At the SevenNet-l3i5 (machine-learned potential) level, ScGa2AlN4 [I-4] shows a bulk modulus of 161 GPa.
According to r²SCAN, Rb2Sb2TeSe3 [P1] has a mean electron mass of 0.48 electron masses.